DFT-PBEsol gives La2HgSnO6 (space group P4/mmm) a mass density of 7.864 g cm⁻³, an avg. NN distance r$_{NN}$ of 2.199 Å, an a of 4.142 Å, a lattice parameter c of 8.532 Å and an average distance from the Hg site to its 6 nearest neighbors of 2.145 Å.

DFT-PBEsol gives silicon carbide (SiC) (space group P3m1, #156) a mass density of 3.101 g cm⁻³, an avg. NN distance r$_{NN}$ of 1.807 Å, an a of 2.834 Å, a lattice parameter c of 12.35 Å and an average distance from the C site to its 4 nearest neighbors of 1.755 Å. Experiment gives SiC (phase not stated) a density of 3200 kg/m³ (filament).

DFT-PBEsol predicts that rutile germanium dioxide (space group P4$_2$/mnm, #136) has a mass density of 6.136 g cm⁻³, an avg. NN distance r$_{NN}$ of 1.885 Å, an a of 4.430 Å, a lattice parameter c of 2.886 Å and a min. NN distance for Ge of 1.885 Å. Measurements on it find a density of 6.28 g/cm³ (tetragonal, single crystal) and a = 4.394, c = 2.852 Å (rutile).

PBE+D3(BJ) predicts that Tl$_2$Ga$_2$Se$_3$Te (space group P3m1, #156) has a mass density of 6.651 g cm⁻³, an avg. NN distance r$_{NN}$ of 2.636 Å, an a of 4.028 Å, a lattice parameter c of 16.22 Å and an average distance from the Tl site to its 4 nearest neighbors of 2.696 Å.

DFT-PBEsol gives Sr$_2$TiTaO$_6$ (space group P4/mmm, #123) a mass density of 6.645 g cm⁻³, an avg. NN distance r$_{NN}$ of 2.126 Å, an a of 3.966 Å, a lattice parameter c of 7.944 Å and an average distance from the Ti site to its 5 nearest neighbors of 1.983 Å.

DFT (r2SCAN) gives Pb$_3$HfTi$_2$O$_9$ (space group Cmmm, #65) a mass density of 8.955 g cm⁻³, an avg. NN distance r$_{NN}$ of 2.099 Å, an a of 5.657 Å, a b-axis length of 16.96 Å, a lattice parameter c of 4.020 Å and an average distance from the Hf site to its 6 nearest neighbors of 2.052 Å.

DFT (r2SCAN) predicts that HfZrTi$_2$Se$_8$ (space group C222, #21) has a mass density of 5.521 g cm⁻³, an avg. NN distance r$_{NN}$ of 2.570 Å, an a of 7.373 Å, a b-axis length of 11.03 Å, a lattice parameter c of 7.374 Å and an average distance from the Se site to its 3 nearest neighbors of 2.604 Å.

DFT-PBEsol gives Ca$_3$VSe$_4$ (space group Pm$\bar{3}$m, #221) a mass density of 4.342 g cm⁻³, an avg. NN distance r$_{NN}$ of 2.856 Å, an a of 5.711 Å and an average distance from the Se site to its 6 nearest neighbors of 2.856 Å.

DFT-PBEsol predicts that In$_2$BAlN$_4$ (space group I$\bar{4}$, #82) has a mass density of 6.042 g cm⁻³, an avg. NN distance r$_{NN}$ of 1.783 Å, an a of 4.564 Å, a lattice parameter c of 8.534 Å and an average distance from the B site to its 4 nearest neighbors of 1.606 Å.

DFT-PBE gives Y2AlBN4 (space group Cm) a mass density of 4.208 g cm⁻³, an avg. NN distance r$_{NN}$ of 1.781 Å, an a of 11.21 Å, a b-axis length of 3.472 Å, a lattice parameter c of 6.208 Å and an interaxial angle β in the conventional cell of 117.4 °.

DFT-PBEsol gives Cu$_4$NBr (space group P$\bar{4}$3m, #215) a mass density of 5.571 g cm⁻³, an avg. NN distance r$_{NN}$ of 1.873 Å, an a of 4.699 Å and an average distance from the Br site to its 4 nearest neighbors of 2.277 Å.

DFT-PBEsol predicts that nickel chromite (NiCr$_2$O$_4$) (space group Fd$\bar{3}$m, #227) has a mass density of 5.439 g cm⁻³, an avg. NN distance r$_{NN}$ of 1.949 Å, an a of 8.211 Å and an average distance from the Ni site to its 4 nearest neighbors of 1.944 Å. As measured, NiCr2O4 (Fd-3m) has a density of 5.27 g/cm³ (spinel) and a = 8.32 Å (H1_1 (spinel type), diffraction).